Calculated properties

When Sn4 Ti5 [P6_3/mcm, hexagonal] is calculated with PBEsol, the mean surface energy of the equilibrium morphology is 1.44 J/m^2, the dominant facet family's share of the equilibrium crystal shape (ECS) area is 52.1 %, the Wulff shape flatness is 1.1, the elongation of the equilibrium morphology is 1, the degree of sphericity of the equilibrium crystal habit is 0.95 and the formation energy E_f of 5 nm NPs is -0.213 eV per atom.
When Fe8 Ga1 [R-3, rhombohedral] is calculated with r2SCAN, the mean surface energy of the equilibrium morphology is 2.379 J/m^2, the Wulff shape flatness is 1, the elongation of the equilibrium morphology is 1.01, the degree of sphericity of the equilibrium crystal habit is 0.97 and the formation energy E_f of 5 nm NPs is 0.155 eV per atom.
When B1 scandium monoselenide is calculated with PBEsol, the mean surface energy of the equilibrium morphology is 0.456 J/m^2, the dominant facet family's share of the equilibrium crystal shape (ECS) area is 100 %, the Wulff shape flatness is 1, the elongation of the equilibrium morphology is 1 and the formation energy E_f of 5 nm NPs is -1.596 eV per atom.
When Al1 B2 Bi1 O6 [R-3, rhombohedral] is calculated with r2SCAN, the mean surface energy of the equilibrium morphology is 0.67 J/m^2, the dominant facet family's share of the equilibrium crystal shape (ECS) area is 86 %, the Wulff shape flatness is 1.45, the elongation of the equilibrium morphology is 1, the degree of sphericity of the equilibrium crystal habit is 0.84 and the formation energy E_f of 5 nm NPs is -2.420 eV per atom.
We ran r2SCAN on La2SnO5 [Pnma] and found that its mean surface energy of the equilibrium morphology is 0.911 J/m^2, its dominant facet family's share of the equilibrium crystal shape (ECS) area is 52 %, its Wulff shape flatness is 1.2, its elongation of the equilibrium morphology is 1.22, its degree of sphericity of the equilibrium crystal habit is 0.88 and its formation energy E_f of 5 nm NPs is -2.910 eV per atom.
When NbAl3 [Pm-3m] is calculated with r2SCAN, the mean surface energy of the equilibrium morphology is 0.86 J/m^2, the dominant facet family's share of the equilibrium crystal shape (ECS) area is 100 %, the Wulff shape flatness is 1, the elongation of the equilibrium morphology is 1, the degree of sphericity of the equilibrium crystal habit is 0.85 and the formation energy E_f of 5 nm NPs is -0.198 eV per atom.
When BiGaTeO6 [P-31c] is calculated with r2SCAN, the mean surface energy of the equilibrium morphology is 0.86 J/m^2, the dominant facet family's share of the equilibrium crystal shape (ECS) area is 54 %, the Wulff shape flatness is 1.17, the elongation of the equilibrium morphology is 1, the degree of sphericity of the equilibrium crystal habit is 0.941 and the formation energy E_f of 5 nm NPs is -1.400 eV per atom.
We ran r2SCAN on CaGe4O9 [P321] and found that its mean surface energy of the equilibrium morphology is 0.793 J/m^2, its dominant facet family's share of the equilibrium crystal shape (ECS) area is 84 %, its Wulff shape flatness is 1.37, its elongation of the equilibrium morphology is 1, its degree of sphericity of the equilibrium crystal habit is 0.90 and its formation energy E_f of 5 nm NPs is -1.950 eV per atom.